Relaxed structures from a DFT study of the reaction O-AlMeCl* + O3 → O-AlCl(CH2-OOOH)* (oxidant's insertion; following O-H* + AlMe2Cl → O-AlMeCl* + CH4; the grafted Al is bonded to one O and two OH of the surface) on hydroxylated α-Al2O3(0001), with 15.3 bridging OH per nm²

They can include metastable forms and reference structures, such as a clean host or a free molecule. Learned potentials proposed many of the starting structures, and made any amorphous part.

A slab (Al50CClH23O87), relaxed in r2SCAN+rVV10 with the first 35 atoms held:
162
Lattice="12.5758 0 0 -6.2879 10.891 0 0 0 22.5" pbc="T T F"
Al 0.001 0 6
Al 8.085 1.556 6
Al 3.594 3.112 6
Al -0.897 4.668 6
Al 7.187 6.224 6
Al 2.696 7.78 6
Al -1.796 9.335 6
O 11.002 0.59 6.137
O 1.299 1.069 6.137
O 3.871 1.453 6.137
O 6.511 2.146 6.137
O 9.383 2.625 6.137
O -0.621 3.009 6.137
O 2.019 3.702 6.137
O 4.892 4.181 6.137
O 7.464 4.565 6.137
O -2.472 5.258 6.137
O 0.401 5.737 6.137
O 2.972 6.121 6.137
O 5.612 6.814 6.137
O -4.091 7.293 6.137
O -1.519 7.677 6.137
O 1.121 8.369 6.137
O 3.994 8.848 6.137
O 6.565 9.233 6.137
O -3.37 9.925 6.137
O -0.498 10.404 6.137
O 2.074 10.788 6.137
Al 5.39 1.038 7.002
Al 0.899 2.594 7.002
Al 8.984 4.149 7.002
Al 4.492 5.705 7.002
Al 0.001 7.261 7.002
Al -4.49 8.817 7.002
Al 3.594 10.373 7.002
Al 2.693 0.52 7.281
Al 10.783 2.075 7.284
Al 6.289 3.63 7.277
Al 1.796 5.185 7.283
Al -2.691 6.742 7.284
Al 5.391 8.302 7.281
Al 0.897 9.854 7.277
O 4.271 0.064 8.276
O 6.786 0.558 8.27
O 9.597 0.932 8.274
O -0.213 1.621 8.281
O 2.299 2.113 8.277
O 5.101 2.49 8.277
O 7.868 3.181 8.283
O 10.384 3.671 8.28
O 0.619 4.044 8.281
O 3.38 4.733 8.278
O 5.894 5.231 8.278
O 8.7 5.598 8.282
O -1.11 6.287 8.285
O 1.399 6.789 8.279
O 4.212 7.158 8.281
O 6.967 7.845 8.285
O -3.092 8.336 8.277
O -0.282 8.712 8.282
O 2.478 9.401 8.273
O 4.991 9.894 8.279
O -4.778 10.265 8.283
Al 8.089 1.55 9.147
Al 7.191 6.225 9.145
Al 2.696 7.789 9.136
Al -1.801 9.329 9.145
Al -0.001 0.001 9.165
Al 3.587 3.11 9.156
Al -0.889 4.663 9.162
Al 5.374 1.035 9.593
Al 0.897 2.586 9.623
Al 8.995 4.144 9.612
Al 4.489 5.715 9.599
Al 0.011 7.258 9.621
Al -4.504 8.825 9.62
Al 3.599 10.38 9.61
O 8.352 0.107 10.45
O 6.694 2.025 10.433
O 2.949 6.335 10.432
O -0.703 10.299 10.448
O 11.189 0.489 10.459
O 1.123 0.959 10.474
O 3.879 1.673 10.47
O 9.193 2.511 10.463
O -0.62 3.23 10.472
O 2.218 3.578 10.468
O 4.723 4.09 10.456
O 7.458 4.804 10.474
O -2.282 5.142 10.47
O 0.226 5.625 10.475
O 5.797 6.691 10.495
O 8.316 7.186 10.458
O -1.508 7.894 10.471
O 1.309 8.281 10.492
O 3.796 8.745 10.466
O 6.552 9.453 10.478
O -3.186 9.804 10.47
Al 6.303 3.602 11.288
Al 2.709 0.511 11.407
Al 10.779 2.067 11.428
Al 1.814 5.159 11.407
Al -2.671 6.726 11.398
Al 0.853 9.908 11.359
Al 5.375 8.3 11.452
Al 12.557 0.017 11.739
Al 8.061 1.575 11.728
Al 3.592 3.128 11.745
Al -0.905 4.674 11.74
Al 7.216 6.294 11.708
Al 2.713 7.745 11.676
Al -1.818 9.318 11.717
H 3.211 9.938 12.542
O 6.917 0.474 12.6
O 9.588 1.126 12.553
O -0.415 1.539 12.629
O 2.492 1.984 12.628
O 5.169 2.83 12.594
O 7.651 3.158 12.563
O -2.058 3.565 12.596
H 8.446 3.718 12.585
O 0.639 4.21 12.573
O 3.213 4.677 12.579
O 8.711 5.763 12.568
O -1.307 6.202 12.629
O 1.545 6.7 12.597
O 4.207 7.34 12.583
O 6.777 7.782 12.618
O -2.931 8.199 12.609
O -0.241 8.925 12.593
O 2.398 9.366 12.612
O 5.081 9.809 12.564
O -4.761 10.43 12.574
O -2.2 10.833 12.634
H 4.934 0.415 12.652
H 0.332 2.159 12.658
O 6.055 5.213 12.748
H -0.553 6.814 12.66
H 7.491 8.439 12.678
H 5.583 2.044 12.966
Al 4.386 5.755 13.234
H 6.51 4.639 13.386
H 9.569 0.987 13.512
H 2.851 1.728 13.481
H -1.808 3.267 13.473
H 0.841 4.351 13.497
H 8.869 6 13.482
H 1.744 6.493 13.513
H -2.574 7.944 13.462
H -0.178 9.302 13.476
H 5.092 9.635 13.513
H -4.629 10.648 13.497
H 7.363 0.322 13.569
H 2.166 9.349 13.635
O 8.133 0.195 14.757
H 4.25 8.216 15.018
O 1.834 9.63 15.004
O 4.134 9.161 15.209
Cl 4.266 5.853 15.383
C 2.911 9.321 15.876
H 2.619 8.39 16.371
H 2.997 10.151 16.574
